Simulation summary

With SOGGA, we obtain for Ni7PtCu (Fmm2) (remark: doubtful: it includes the strain energy of another functional's geometry) a ΔEf of 0.00 eV atom⁻¹. With optB88-vdW, we obtain for Zr substituting for Sc (site 3 of 3) in Sc5Pt4Sn (P4/mmm) (1 in 20) a DOS near EF (about ±0.4 eV) of 0.723 states/eV per atom. Calculations on a substitutional C impurity at the N site (C_N) (site 2 of 2) in In₃NP₂ (Cm) (sublattice concentration 1/6) with DFT-HSE06 yield a substitution energy of 2.32 eV. Calculations on In₃AlAs₃Sb (Pm) with GW (G0W0@r2SCAN) yield a calculated largest spacing between adjacent energy levels near the Fermi level of 0.451 eV and a calculated E_gap (HOMO-LUMO) of 0.451 eV. With DFT-r2SCAN, we obtain for Zn substituting for Pd (site 1 of 2) in Co3PtPd2 (P3m1) (25% Zn) a cell parameter a of 2.665 angstrom, a unit cell dimension c of 12.71 angstrom, a mean distance between the dopant and its 12 nearest neighbours of 2.646 angstrom and a change in cell volume per atom of -1.174 %. With DFT-HSE06, we obtain for a neutral Mg-on-Zr antisite (Mg_Zr) in Mg₂ZrO₄ (Fd-3m) (28-atom simulation cell) a calculated largest spacing between adjacent energy levels near the Fermi level of 4.442 eV, a calculated E_gap (HOMO-LUMO) of 0.872 eV, a M_tot per cell of 2 μB and a largest local magnetic moment (spin contribution) of 0.444 μB. Calculations on a substitutional Pt impurity at the Ni site (Pt_Ni) (next to 1 Bi, 3 Sb and 4 Sc) in Sc₂Ni₂BiSb (R3m) (sublattice concentration 1/8) with DFT-HSE06 yield a calculated E_gap (HOMO-LUMO) of 0.168 eV. Calculations on A15 Mo₃Pt (Pm-3n) with DFT-HSE06 yield a DOS near EF (about ±0.4 eV) of 0.718 states/eV per atom. With DFT-PBEsol, we obtain for a neutral Al vacancy (V_Al) in Pt₃NiCuAl₃ (R3) (32-atom cell, chemical potentials of the pure elements) a formation enthalpy of 2.86 eV. With DFT-r2SCAN, we obtain for the (001) surface plane of BaTeSe₂ (C2/c) (10.8 Å thick film) an E_vac − E_VBM of 4.86 eV. Calculations on the (100) surface plane of La₃Co₂Si₂N₃ (I4/mmm) (7.5 Å thick film) with DFT-r2SCAN yield a surface energy γ of 1.67 J/m². Calculations on a substitutional Cl impurity at the S site (Cl_S) (2-fold site) in SbAsS₃ (Pnma) (sublattice concentration 1/24) with HSE06+D3(BJ) (remark: doubtful) yield a substitution energy of 0.31 eV.